Compound & Space group & Method & Remark & Formation energy per atom [eV/atom] \\
\hline
TaWTe4 & P-6m2 & PET-OMAD-S (machine-learned potential) & doubtful: it includes the strain energy of another functional's geometry & -0.19 \\
ScIn3Ga2N6 & Cm & DFT (LDA) & doubtful: it includes the strain energy of another functional's geometry & -0.66 \\
TaOS & Cmmm & DFT (LDA) & - & -2.05 \\
Y2SiGeO7 & Cm & AM05 & doubtful: it includes the strain energy of another functional's geometry & -2.90 \\
NbTiGe2 & Cmmm & PET-OMAD-S (machine-learned potential) & - & -0.42 \\
TiReS2Se2 & P-6m2 & MACE-MPA-0 (machine-learned potential) & doubtful: it includes the strain energy of another functional's geometry & -0.61 \\
WZrS4 & P-6m2 & DFT (LDA) & - & -1.35 \\
Sn4S7Se & R3m & PW91 & doubtful: it includes the strain energy of another functional's geometry & -0.39 \\